Computed values

Q: What does r2SCAN meta-GGA give for tantalum niobium oxide (Ta$_{2}$NbO$_{6}$) in P4$_{2}$/mnm?
A: The m$_{e}$* (DOS) is 3.5 m_e, the effective conduction band density of states (300 K) is 1.6e+20 cm^-3, the energy offset of the next same-spin conduction band is 0.00 eV, the hole eff. mass is 2.1 m_e, the hole DOS effective mass is 4.1 m_e and the VB effective density of states at 300 K is 2.1e+20 cm^-3.

Q: What does r2SCAN meta-GGA give for Pd$_{8}$Sb$_{2}$Te in C2/m?
A: The PDOS(E$_{F}$) of palladium 4d orbitals per eV per atom of Pd is 0.27, the PDOS(E$_{F}$) of antimony 5s orbitals per eV per atom of Sb is 0.065, the PDOS(E$_{F}$) of antimony 5p orbitals per eV per atom of Sb is 0.40, the PDOS(E$_{F}$) of tellurium 5s orbitals per eV per atom of Te is 0.079 and the PDOS(E$_{F}$) of tellurium 5p orbitals per eV per atom of Te is 0.51.

Q: What does r2SCAN meta-GGA give for the Ti-Mn-Ga compound Ti$_{2}$Mn$_{4}$Ga$_{3}$ in C2/m?
A: The bulk modulus B$_{0}$ is 92 GPa.

Q: What does r2SCAN meta-GGA give for Zr3Ni3Ga8 in C2/m?
A: The ω$_{p}$ is 2.70 eV, the r.m.s. Fermi speed is 2.62 ×10⁵ m/s, the ρλ is 20.4 ×10⁻¹⁶ Ω m², the minimum plasma frequency is 2.20 eV, the max. plasma freq. is 2.98 eV and the resistivity × MFP along the best axis is 17.7 ×10⁻¹⁶ Ω m².